Simulation summary

hexagonal CuS7SiY3 (space group P63, hexagonal), point defect V_S, 6c (0.11, 0.58, 0.74) by hybrid DFT (HSE06) (remark: further charges may be stable) -> transition level above valence band (+2/0) 1.36 eV, transition level below conduction band (+2/0) 1.39 eV
BaAsSe3 (space group P21/c), Cl on Se's site, site 4e at 0.13 0.19 0.95 by r2SCAN+rVV10 with HSE06 band edges -> transition level above valence band (+1/0) 1.04 eV, transition level below conduction band (+1/0) 1.38 eV, transition level above valence band (0/-1) 1.15 eV, transition level below conduction band (0/-1) 1.27 eV
trigonal zinc sulfide (space group P3m1, trigonal), point defect S_Zn, 1b position, fractional coordinates 1/3, 2/3, 0.13 by r2SCAN with HSE06 band edges -> transition level above valence band (+2/+1) 0.35 eV, transition level below conduction band (+2/+1) 3.03 eV, transition level above valence band (+1/0) 0.76 eV, transition level below conduction band (+1/0) 2.63 eV, transition level above valence band (0/-1) 1.97 eV, transition level below conduction band (0/-1) 1.42 eV
monoclinic Cu2Ga2S3Se (space group C2, monoclinic), point defect F_S, 4c (0.25, 0.24, 0.25) by r2SCAN with HSE06 band edges -> transition level above valence band (+1/-1) 1.27 eV, transition level below conduction band (+1/-1) 0.66 eV
cubic Br3CLiN2Sr2 (space group Fd-3m, cubic), point defect Tm_Sr by DD-RSH-CAM (remark: 4f levels left out) -> transition level above valence band (+1/-1) 5.56 eV, transition level below conduction band (+1/-1) 1.15 eV, transition level above valence band (-1/-3) 6.26 eV, transition level below conduction band (-1/-3) 0.44 eV
orthorhombic beryllium silicon nitride (space group Pna21, orthorhombic), point defect Fe_Be by hybrid DFT (HSE06) -> transition level above valence band (+1/0) 2.29 eV, transition level below conduction band (+1/0) 4.22 eV, transition level above valence band (0/-1) 4.97 eV, transition level below conduction band (0/-1) 1.53 eV, transition level above valence band (-1/-2) 6.17 eV, transition level below conduction band (-1/-2) 0.33 eV
orthorhombic GaLa3O6 (space group Cmc21, orthorhombic), point defect Cr_Ga by hybrid DFT (HSE06) -> transition level above valence band (+3/+2) 0.77 eV, transition level below conduction band (+3/+2) 4.71 eV, transition level above valence band (+2/+1) 1.49 eV, transition level below conduction band (+2/+1) 3.99 eV, transition level above valence band (+1/0) 3.22 eV, transition level below conduction band (+1/0) 2.26 eV
beta-Ga2O3 (space group C2/m), S on O's site next to a vacancy of O by hybrid DFT (HSE06) (remark: S_O–v_O(+6) may not be converged; the host may rearrange around S_O–v_O(+6)) -> transition level above valence band (+6/+4) 0.41 eV, transition level below conduction band (+6/+4) 3.77 eV